amorphous HfO2 bearing 6.7 OH groups per square nanometer, O atom (in CHO2; bonded to C, and to Hf of the surface; one of 2 alike) of reacted HCOOH (split into CHO2 (on Hf) and H (on O)), at a coverage of 0.84/nm² by r²SCAN ΔSCF on r²SCAN+rVV10 geometries (remark: not checked against measurements; one small patch, and a learned potential made the glass; other products may be lower) → core-level O 1s binding-energy shift (relative to O bonded to C in gaseous HCOOH) -2.56 eV, initial-state part of the O 1s shift (relative to O bonded to C in gaseous HCOOH) -0.47 eV, final-state (screening) part of the O 1s shift (relative to O bonded to C in gaseous HCOOH) -2.09 eV
AlCl2F* → AlClF* + Cl* on Al/Co-terminated CoAl(110) by r²SCAN+rVV10//rev-vdW-DF2 (remark: the same calculation in rev-vdW-DF2 missed its lab check; the slab's lower magnetic state isn't used) → activation barrier from the adsorbed reactant 0.09 eV, energy of the transition state relative to the gas-phase reactant -2.19 eV
Co_3/Si0.5Ge0.5(100)-(2×1) with each surface dimer atom capped by one H, energetically lowest form found, including reactive binding to the surface by rev-vdW-DF2 (remark: the same calculation in r2SCAN+rVV10 missed its lab check; an atom lies within the surface; it reacts with the surface, and a lower structure may well be missing; its magnetic state differs between methods) → energy per atom relative to the bulk metal 1.14 eV, binding energy per atom against free atoms (positive if bound) 4.03 eV
ZrSi (space group Cmcm, #63), Zr vacancy defect (Vac_Zr) by LAK + defect scattering theory (remark: not checked against measurements) → residual resistivity in the dilute limit (averaged over directions) 54.6 μΩ cm per at.%